Calculated properties

Task: estimate the r2SCAN+rVV10 result for C$_{10}$H$_{10}$Br$_2$Cl$_4$CuN$_2$ in C2/c, monoclinic.
Answer: electron effective mass along a 29 m0

Task: estimate the r2SCAN meta-GGA result for copper oxysulfate in Pnnm, orthorhombic.
Answer: electron effective mass along a 4.1 m0, m$_e$* along b 5.2 m0 and electron m* (∥ c) 8.5 m0

Task: estimate the r2SCAN+U+rVV10 result for RbNaMnCl$_6$ in P312, trigonal.
Answer: electron eff. mass (ab plane) 11 m0 and electron m* (∥ c) 7.8 m0

Q: What does r2SCAN+rVV10 give for C$_{10}$H$_{16}$AgF$_6$N$_4$P in C2/c, monoclinic?
A: The electron m* (∥ c) is 0.38 m0 and the m$_e$* along b is 23 m0.

Q: What does r2SCAN meta-GGA give for Ra2GeF8 in C2/m?
A: The conduction-band effective mass at 11° from the a axis is 0.50 m0, the m$_e$* along b is 0.51 m0 and the m$_e$* at 11° from the ab-plane normal is 0.53 m0.

Q: What does r2SCAN meta-GGA give for Cu$_2$MnSiSe$_4$ in I$\bar{4}$2m, tetragonal?
A: The electron eff. mass (ab plane) is 0.37 m0 and the electron m* (∥ c) is 0.48 m0.

Task: estimate the r2SCAN meta-GGA result for SrMnPF in P4/nmm, tetragonal.
Answer: electron eff. mass (ab plane) 1.9 m0

Q: What does r2SCAN+rVV10 give for RbLiNd2Se4 in Cmcm?
A: The electron effective mass along a is 0.27 m0, the m$_e$* along b is 0.73 m0 and the electron m* (∥ c) is 1.8 m0.